Simulation summary

| compound | method | remark | E(step foot) − E(terrace) [eV] |
|---|---|---|---|
| Cu/Cu(111), single adatom at an A-type step with alternating Cu and W edge atoms | DFT (PBEsol) | the added element's arrangement is assumed | -1.065 |
| a single Ru adatom at an A step (with a square microfacet), with Al in every third site of its edge, of Ru(0001) | DFT (PBEsol) | the added element's arrangement is assumed | -1.237 |
| a single Al adatom at a B step (with a triangular microfacet), with Si in every second site of its edge, of Al(111) | RPBE | the added element's arrangement is assumed | -0.554 |
| isolated rhodium adatom at an A step on Rh(111) | r²SCAN+rVV10 | the slab's magnetism may be an artefact | -1.213 |
| single Ir adatom at an Ru-substituted B-type step of Ir(111), with every second edge atom replaced by Ru | DFT (PBEsol) | the added element's arrangement is assumed | -1.222 |
| single iridium adatom at the B-type step edge, with its triangular microfacet, on cobalt (0001) | r²SCAN+rVV10 | the adatom is metastable, as it's lower once it enters or rearranges the surface | -1.022 |
| isolated Mo adatom at an Cu-alloyed close-packed step edge on Mo(110) (Cu in alternate edge sites) | RPBE | the adatom is metastable, as it's lower once it enters or rearranges the surface; the added element's arrangement is assumed | -0.552 |
| isolated Co adatom at the A step of stepped Ni(111) (square microfacet) | r²SCAN+rVV10 | - | -0.987 |